Simulation summary

At the HISS level, interstitial hydrogen close to the interface of SiO2 with the (001) face of silicon (model 2) (1.9 Å from interface 2 into the Si, q = +1: bonded to 2 Si, q = -1: bonded to 1 Si) (remark: one site in one model; the same calculation in HSE06 missed its lab check) shows an effective correlation energy U (charge 0) of 0.43 eV. According to DFT-r2SCAN, an O vacancy near the interface of amorphous Al2O3 on β-Ga2O3(-201) (6.0 Å into the β-Ga2O3 from interface 2, at a site bonded to 4 Ga) (remark: one site in one model; the same calculation in HSE06 missed its lab check) has an effective correlation energy U (charge +1) of -1.20 eV. According to TASK, SiO2/GaN(1-100) interface with a nearby oxygen vacancy (interface 2, depth 4.3 Å into a-SiO2, 2 silicon neighbors) (remark: one site in one model; not converged with the cell's size; the same calculation in HSE06 missed its lab check) has an effective correlation energy U (charge +1) of -0.46 eV. According to HISS, an O vacancy near the interface of SiO2 on 4H-SiC(11-20) (3.9 Å into the amorphous SiO2 from interface 1, at a site bonded to 2 Si) (remark: one site in one model; not converged with the cell's size; the same calculation in HSE06 missed its lab check) has an effective correlation energy U (charge +1) of -2.07 eV. According to HISS, one N atom replacing one O atom in a-InGaZnO4 at a reduced density of 5.53 g/cm³ (mean value over the sites) (remark: a learned potential made the glass; not checked against measurements, and a related check on crystals missed; a single hole may be bound too weakly) has an effective correlation energy U of 0.25 eV. According to TASK, a Ge vacancy near the interface of coherently strained Si0.5Ge0.5 on a Si(001) substrate (2.1 angstroms inside the Si0.5Ge0.5 from interface 1, at a site with 2 Ge and 2 Si bonds) (remark: one site in one model; the same calculation in HSE06 missed its lab check) has an effective correlation energy U (charge -1) of 0.12 eV. According to DD-PBE0, O interstitial in amorphous In2O3 (at a site where it rests at charge 0 as a peroxide ion, with O bonded to In at 2.24 Å, In at 2.37 Å, In at 2.47 Å, and O bonded to In at 2.28 Å, In at 2.29 Å, In at 2.31 Å) (remark: a learned potential made the glass; not checked against measurements, and a related check on crystals missed; a single hole may be bound too weakly; one site in one model) has an effective correlation energy U of -0.63 eV. At the DD-PBE0 level, nitrogen incorporated in place of oxygen in an amorphous oxide of In, Ga and Zn in the atomic ratio 1:2:1 (O site, d(O–Zn) = 1.93, 1.94, 2.01 Å and d(O–Ga) = 2.02 Å in the defect-free cell) (remark: a learned potential made the glass; not checked against measurements, and a related check on crystals missed; a single hole may be bound too weakly; one site in one model) shows an effective correlation energy U of 0.16 eV. At the DFT-r2SCAN level, a Ga vacancy near the interface of Al2O3 on GaN(0001) (GaN (0001) Ga-face against Al2O3, interface 1, 6.1 Å into GaN, site bonded to 4 N) (remark: one site in one model; the defect moves or rebonds away from this site; not converged with the cell's size; the same calculation in HSE06 missed its lab check) shows an effective correlation energy U (charge +3) of 0.78 eV. At the HSE06 (relaxed in HSE06) level, interstitial O in non-crystalline In-Ga oxide of metal ratio In:Ga = 1:1 (at a site where it rests at charge 0 as a peroxide ion, with O bonded to Ga at 1.96 Å, Ga at 2.01 Å, and O bonded to Ga at 1.89 Å) (remark: a learned potential made the glass; not checked against measurements, and a related check on crystals missed; one site in one model) shows an effective correlation energy U of -0.59 eV. According to DFT-HSE06, an O vacancy near the interface of HfO2/SiO2 on Si(001) (2.7 Å into the amorphous HfO2 from interface 2, the first interface of SiO2 with HfO2, at a site bonded to 3 Hf) (remark: one site in one model; a lower structure may be missing; this method missed its lab check) has an effective correlation energy U (charge +1) of 0.09 eV. According to DD-PBE0, a single O2 molecule in an interstitial position in amorphous 1:2 In-Ga oxide (void-adjacent site where it sits as triplet O2 in charge state 0, neither O bonded to a metal) (remark: a learned potential made the glass; not checked against measurements, and a related check on crystals missed; one site in one model) has an effective correlation energy U of 0.31 eV. At the DFT-HSE06 level, interstitial hydrogen near the interface of SiO2 with Si0.75Ge0.25(110) pseudomorphically strained to Si (d = 0.1 Å from interface 2 into Si0.75Ge0.25, q = +1: 2 Si neighbours, q = -1: 1 Si neighbours) (remark: one site in one model; its depth differs with its charge; this method missed its lab check) shows an effective correlation energy U (charge 0) of -0.41 eV. At the DD-PBE0 level, the N-for-O substitution in amorphous In-Zn oxide with 1 In to every 3 Zn (mean value over the sites) (remark: a learned potential made the glass; not checked against measurements, and a related check on crystals missed; a single hole may be bound too weakly) shows an effective correlation energy U of -0.18 eV. According to DD-PBE0, molecular O2 trapped interstitially in an amorphous In/Ga/Zn oxide, In:Ga:Zn = 3:1:2 (void-adjacent site where it sits as triplet O2 in charge state 0, neither O bonded to a metal) (remark: a learned potential made the glass; not checked against measurements, and a related check on crystals missed; one site in one model) has an effective correlation energy U of 0.49 eV. According to DFT-r2SCAN, O interstitial in amorphous Ga2O3 (site where the 0 charge state forms a peroxide anion, each O coordinated to two Ga, at 1.89 and 2.02 Å for one O and 1.88 and 2.05 Å for the other) (remark: a learned potential made the glass; not checked against measurements, and a related check on crystals missed; a single hole may be bound too weakly; one site in one model) has an effective correlation energy U of -0.67 eV. At the DFT-HSE06 level, O interstitial near the SiO2/Si3N4 interface (d = 1.9 Å from interface 1 into a-SiO2, bonding: 2 Si (q = +2), 2 Si (q = -2)) (remark: one site in one model; includes a wider rearrangement of the stack; the defect moves or rebonds away from this site; not converged with the cell's size; this method missed its lab check) shows an effective correlation energy U (charge +1) of 0.57 eV and an effective correlation energy U (charge 0) of 2.68 eV. According to DFT-HSE06, interstitial oxygen in amorphous indium gallium zinc oxide (In:Ga:Zn = 1:4:1) (at a site where it rests at charge 0 as a peroxide ion, with O bonded to Ga at 1.91 Å, Zn at 1.94 Å, and O bonded to Ga at 1.86 Å, In at 2.26 Å) (remark: a learned potential made the glass; not checked against measurements, and a related check on crystals missed; a single hole may be bound too weakly; one site in one model; includes a lasting rearrangement of the glass) has an effective correlation energy U of -1.01 eV. At the DFT-HSE06 level, extra H atom at an interstitial site near the amorphous SiO2/amorphous InGaZnO4 interface (distance to interface 2 = 4.0 Å, in a-InGaZnO4, CN(O) = 1 at q = +1, CN(Ga) = 1 at q = -1) (remark: one site in one model; its depth differs with its charge; this method missed its lab check) shows an effective correlation energy U (charge 0) of -4.28 eV. At the DD-PBE0 level, the N-for-O substitution in amorphous In-Ga oxide with 2 In to every 1 Ga (fourfold O site in the pristine host, with Ga at 1.90 Å and In at 2.14, 2.20 and 2.43 Å) (remark: a learned potential made the glass; not checked against measurements, and a related check on crystals missed; a single hole may be bound too weakly; one site in one model) shows an effective correlation energy U of -0.23 eV. According to DFT-r2SCAN, interstitial oxygen in amorphous indium gallium zinc oxide (In:Ga:Zn = 1:1:2) (at a site where it rests at charge 0 as a peroxide ion, with O bonded to Ga at 1.90 Å, In at 2.47 Å, and O bonded to Ga at 1.89 Å, Zn at 2.03 Å) (remark: a learned potential made the glass; not checked against measurements, and a related check on crystals missed; a single hole may be bound too weakly; one site in one model; includes a lasting rearrangement of the glass; a lower form of another sort isn't counted) has an effective correlation energy U of -1.12 eV. At the DFT-HSE06 level, Y on Hf's site near the interface of monoclinic HfO2(001) on amorphous SiO2 (d = 0.9 Å from interface 2 into the monoclinic HfO2 layer, site with 7 O nearest neighbours) (remark: one site in one model; this method missed its lab check) shows an effective correlation energy U (charge 0) of -0.09 eV. According to DFT-r2SCAN, interstitial H near the interface of pseudomorphic Al0.25Ga0.75N on GaN(0001) (2.7 Å into the GaN from interface 1, the Ga face, (0001), of GaN against Al0.25Ga0.75N, bonded to 1 Ga + 1 N at charge +1, bonded to 3 Ga at charge -1) (remark: one site in one model; the same calculation in HSE06 missed its lab check) has an effective correlation energy U (charge 0) of -1.50 eV. According to DFT-r2SCAN, oxygen vacancy (V_O) close to the interface between amorphous HfO2 and amorphous InGa3Zn2O8 (layer: amorphous InGa3Zn2O8, distance from interface 2: 2.6 Å, bonded atoms: 1 Ga + 1 In + 1 Zn) (remark: one site in one model; not converged with the cell's size; a lower structure may be missing; the same calculation in HSE06 missed its lab check) has an effective correlation energy U (charge +1) of -1.02 eV.